First-principles data

We ran r2SCAN+D3(BJ) on C24H15F6O8BiS8 (P-1) and found that its cell volume per atom is 11.3 A^3/atom.
We ran HISS on TiNbAs (P4/nmm, #129) (remark: without LO-TO splitting) and found that its top zone-centre optical mode is 311 1/cm.
We ran TASK on Pb4ZnTe5 (C2/m) and found that its computed lowest direct bandgap is 1.373 eV.
We ran HSEsol on C₂H₄N₄ (P2₁/c, #14) (P = 1.5 GPa) and found that its computed lowest direct bandgap is 6.163 eV and its hole effective mass mh* harmonically averaged over directions is 7.226 mₑ.
When Fe₂PtPd₃Ni₂ (Pmmm, #47) is calculated with PET-OMat-S (machine-learned potential) (remark: without LO-TO splitting), the top zone-centre optical mode is 223 1/cm.
We ran r2SCAN+D3(BJ) on W₃TiS₇Te (P3m1, #156) and found that its ΔEf is -0.94 eV/atom.
We ran HSE06 on Ba₅In (P4/mmm, #123) (uniaxial strain ε = +2% along [100]) and found that its computed energy gap is 0.00 eV.
We ran PBEsol on SrRh₂S₆ (P-31m, #162) and found that its density of states N(E) averaged over approximately EF ± 0.2 eV is 0.425 states/eV per atom.